Calculated properties

At the PBEsol on r2SCAN+rVV10 geometries level, a short-circuited RuAl(110)/Hf₀.₅Zr₀.₅O₂(001)/RuAl(110) capacitor with a ferroelectric Pca2_1 film (8 cation planes thick, ordered alloy, CsCl-type RuAl strained to fit the film, abrupt single-domain model, polarization counted from cubic fluorite, with 1/2 H added for each outermost cation at its top interface, at the top electrode) (remark: the same calculation in r2SCAN+rVV10 missed its lab check; includes any change in the interface's bonding) shows an electron barrier change ΔΦ_n upon polarization switching (away from the electrode minus toward it) of -0.37 eV.
At the LAK ΔSCF on r2SCAN geometries level, an O atom (neighbours In at 2.06 Å (which has 6 O), In at 2.11 Å (6 O), In at 2.20 Å (6 O), In at 2.27 Å (5 O)) in amorphous In-Ga oxide (In:Ga = 3:1) (defect-free, quenched sample 5) (remark: not checked against measurements; a learned potential made the glass) shows an O 1s core-level shift (CLS) from the mean O binding energy in the pristine film of 0.22 eV.
At the ωB97X-D3(BJ) level, the pre-reactive complex in the gas-phase reaction of Al(CH₃)₂Cl with (CH₃)₃CNH₂ forming Al((CH₃)₃CNH)(CH₃)₂ and HCl (singlet) shows a distance between the H and Cl atoms that become bonded in the reaction of 2.82 Å and a H–Cl Mayer BO (bond made in the reaction) of 0.00.
According to r2SCAN with HSE06 band edges, bromine on the oxygen site (Br(O)) in cubic perovskite STO (in the growth that favours it most, with chemical potentials relative to the elements of -2.48 eV for Br and -4.68 eV for O) (remark: not converged with the cell's size; not checked against measurements) has an E_f(q = +1, E_F = E_VBM) of 0.37 eV and a defect formation energy E^f for a mid-gap Fermi level of 2.04 eV.
At the r2SCAN with half a core hole level, an O atom (neighbours Ga at 1.97 Å (which has 4 O), In at 2.17 Å (5 O), In at 2.22 Å (6 O), In at 2.24 Å (5 O); 2.65 Å from the defect) at an O vacancy (charge 0; the missing O was bonded to 4 In; nearest metals In at 1.8 Å, In at 1.9 Å, In at 2.4 Å, In at 2.5 Å and Ga at 3.5 Å) in In-Ga-O in the amorphous phase (In:Ga at. ratio 2:1) (1 eV broadening, energy scale calibrated to ZnO's measured peak) (remark: such values missed their lab check; a learned potential made the glass) shows an O K-edge absorption onset at a cross section of 0.25 Mb of 531.86 eV, an O K-edge XAS centroid (528–548 eV) of 538.42 eV, an O K-edge XANES peak energy (peak 1 of 3) of 533.8 eV, an energy position of oxygen K-edge XANES peak 2 of 3 of 538.6 eV and an energy of the 3rd of 3 peaks in the O K-edge XAS spectrum of 545.3 eV.
At the r2SCAN+rVV10 level, Pca2_1 Hf₀.₅Zr₀.₅O₂:(La,Gd) with 6.25% La and 6.25% Gd on the cation sublattice and 3.12% charge-compensating V_O on the O sublattice (stress-free, one quasi-random Hf14Zr14La2Gd2O62 cell) shows an average dynamical charge of La, Born (transverse) of 4.27 e, an average dynamical charge of Hf, Born (transverse) of 5.18 e, an average dynamical charge of Zr, Born (transverse) of 5.28 e, an average dynamical charge of Gd, Born (transverse) of 3.99 e and an average dynamical charge of O, Born (transverse) of -2.63 e.
At the collision theory for hard spheres 5 Å across level, the vapor-phase conversion of Al(CH₃)₃ to Al(CH₃C(O)O)(CH₃)₂ by protonolysis with CH₃C(O)OH (byproduct CH₄) (remark: not checked against measurements; no saddle was found, and the real rate may be far lower) shows an upper limit to log₁₀ k at 100 °C (high-pressure limit, k in cm³ molecule⁻¹ s⁻¹) of -9.4, an upper limit to log₁₀ k at 200 °C (high-pressure limit, k in cm³ molecule⁻¹ s⁻¹) of -9.4, an upper limit to log₁₀ k at 300 °C (high-pressure limit, k in cm³ molecule⁻¹ s⁻¹) of -9.3 and an upper limit to log₁₀ k at 400 °C (high-pressure limit, k in cm³ molecule⁻¹ s⁻¹) of -9.3.
According to HSE06, an O monovacancy close to the am-SiO₂/beta-Ga₂O₃(2̄01) heterointerface (2.9 Å into the β-Ga2O3 from interface 1, total charge 0, reaction: the O vacancy + H2 → 2 H on its cations) (remark: one path at one site in one model; not checked against measurements) has a formation energy of the initial state from the neutral site and gas-phase H₂ of 0.39 eV, a transition-state energy relative to the isolated neutral site and gas-phase H₂ of 0.85 eV and an E_FS − E(site⁰) − E(H₂, gas) of -0.64 eV.